Computed values

Task: estimate the DFT-r2SCAN result for Ti4Fe5Al (space group P4/mmm).
Answer: states at the Fermi level per eV per atom of its element (Ti 3d) 0.097, states at the Fermi level per eV per atom of its element (Fe 3d) 0.21 and states at the Fermi level per eV per atom of its element (Al 3p) 0.13

Task: estimate the DFT-r2SCAN result for BiTi₄N₂S (space group P6̄m2, hexagonal).
Answer: states at the Fermi level per eV per atom of its element (Bi 6s) 0.013, states at the Fermi level per eV per atom of its element (Bi 6p) 0.37, states at the Fermi level per eV per atom of its element (Ti 3d) 0.75, states at the Fermi level per eV per atom of its element (N 2p) 0.054 and states at the Fermi level per eV per atom of its element (S 3p) 0.074

Task: estimate the DFT-r2SCAN result for Ni₃RhCu (space group P2₁/m, monoclinic).
Answer: states at the Fermi level per eV per atom of its element (Ni 3d) 1.05, states at the Fermi level per eV per atom of its element (Rh 4d) 0.82 and states at the Fermi level per eV per atom of its element (Cu 3d) 0.24

Task: estimate the DFT-r2SCAN result for Pd₁₅PtCu₄ (space group P4/mmm, tetragonal).
Answer: states at the Fermi level per eV per atom of its element (Pd 4d) 1.22, states at the Fermi level per eV per atom of its element (Pt 5d) 1.63 and states at the Fermi level per eV per atom of its element (Cu 3d) 0.20

Task: estimate the DFT-r2SCAN result for CrP₄ (space group C2/c, monoclinic).
Answer: states at the Fermi level per eV per atom of its element (Cr 3d) 0.54 and states at the Fermi level per eV per atom of its element (P 3p) 0.078

Task: estimate the DFT-r2SCAN result for Y₃PdCu₂Al₃ (space group P6̄2m, hexagonal).
Answer: states at the Fermi level per eV per atom of its element (Y 4d) 1.08, states at the Fermi level per eV per atom of its element (Pd 4d) 0.18, states at the Fermi level per eV per atom of its element (Cu 3d) 0.12 and states at the Fermi level per eV per atom of its element (Al 3p) 0.72

Q: What does DFT-r2SCAN give for Sr8Pd2Ga (space group Cm)?
A: The states at the Fermi level per eV per atom of its element (Sr 4d) is 0.45, the states at the Fermi level per eV per atom of its element (Pd 4d) is 0.049, the states at the Fermi level per eV per atom of its element (Ga 4s) is 0.017 and the states at the Fermi level per eV per atom of its element (Ga 4p) is 0.85.

Task: estimate the DFT-r2SCAN result for CaCrNb₂N₄ (space group Cmcm, orthorhombic).
Answer: states at the Fermi level per eV per atom of its element (Ca 3d) 0.10, states at the Fermi level per eV per atom of its element (Cr 3d) 0.78, states at the Fermi level per eV per atom of its element (Nb 4d) 0.39 and states at the Fermi level per eV per atom of its element (N 2p) 0.12